According to r2SCAN meta-GGA, Mg4AlGaO7 (P6_3/mmc) has an electron band mass of 0.41 m₀.

According to HSE06 hybrid DFT, BaAg2SiO3Se (Cmm2) (biaxial ε_∥ = -1%, (100) plane) has an electron band mass of 0.34 m₀.

According to r2SCAN-L, InSc2Al4N7 (R3m) has an electron band mass of 0.42 m₀.

At the SOGGA11 level, CCl3F3Ge (C2/m) (remark: doubtful) shows an electron band mass of 2.15 m₀.

According to HSE06+D3(BJ), C16H14IN3S2 (P1) has an electron band mass of 3.31 m₀.

At the DFT-LDA level, W4S2Se5Te (P3m1) shows an electron band mass of 0.41 m₀.

According to DFT (PBEsol), Pb5CdSeTe5 (P3m1) has an electron band mass of 0.16 m₀.

According to AM05, Y2ScAlN4 (I-4m2) has an electron band mass of 0.23 m₀.

At the DFT (PBEsol) level, LaMoN3 (P2_1/m) (biaxial ε_∥ = -1%, (001) plane) shows an electron band mass of 0.78 m₀.

According to DFT (PBEsol), Na2MnSiSe4 (P-4) has an electron band mass of 1.66 m₀.

At the HSE06 hybrid DFT level, C10H14N4NiO10 (P-1) (pressure: 6 GPa) shows an electron band mass of 3.68 m₀.

At the MGGAC level, Ba4Sr3MgGe4 (Pm) shows an electron band mass of 0.29 m₀.

At the HSE06 hybrid DFT level, oxide argyrodite Li6PO5Br ((001) plane strained biaxially by +1.5%, remaining dimensions unchanged) shows an electron band mass of 0.54 m₀.

According to vdW-DF, SnC2N2Se2 (P-1) has an electron band mass of 1.26 m₀.

At the HSE06+D3 level, SiI3At (Pmn2_1) shows an electron band mass of 1.70 m₀.

According to DFT (PBEsol), Cs2NaLi2Br5 (P1) (+3% [100] uniaxial strain) has an electron band mass of 0.37 m₀.